{"formula": "alpha-Al2O3", "case": "Zr–Mg defect pair (Zr_Al–Mg_Al), charge +1, spin 1/2, about C1 symmetry, nucleus: O with 3 Al at 1.84 to 2.02 Å and 1 Mg at 2.37 Å, with the most spin", "xc": "PBEsol on HSE06 geometries", "isotropic ¹⁷O HFCC [MHz]": -25.9, "¹⁷O dipolar hyperfine coupling T (A∥ = a_iso + 2T) [MHz]": -67.8, "¹⁷O nuclear quadrupole coupling e²Qq/h [MHz]": -6.49, "local spin population from Voronoi analysis [electrons]": 0.436}
{"formula": "(V_O + 2H) defect near the interface of SiO2 on the polar surfaces of Al0.25Ga0.75N", "case": "1.0 Å inside a-SiO2, from interface 1, the metal face (0001) of Al0.25Ga0.75N against SiO2", "xc": "r2SCAN", "remark": "one site in one model; this method missed its lab check", "r(Si-H) at charge +2 [Å]": 1.572, "harmonic ν(Si-H) at charge state +2 [1/cm]": 1710, "anharmonic ν(Si-H), q = +2 [1/cm]": 1642, "harmonic ω(Si-D) at charge state +2 [1/cm]": 1230, "ν_anh(Si-D), charge +2 [1/cm]": 1194}
{"formula": "rutile TiO2 codoped with 1 In_Ti and 1 F_O per 16 f.u.", "case": "lowest in energy of the arrangements tried, relaxed to σij = 0, Cm space group, indexed on the ideal rutile cell with a ≤ b", "xc": "LDA", "remark": "not checked against measurements", "unit cell parameter a [Å]": 4.574, "b [Å]": 4.574, "unit cell parameter c [Å]": 2.941, "V_cell/Z [Å^3]": 30.77, "maximum deviation of the cell angles from 90° [deg]": 0.3}
{"formula": "gas-phase abstraction pathway from ScCl3 + GeH3 to ScCl2 + GeH3Cl", "xc": "ωB97X-D3(BJ)", "reaction entropy ΔSr (298 K, 1 bar) [J/(mol K)]": -8.0, "ZPE contribution to the enthalpy of reaction [kJ/mol]": 7.5}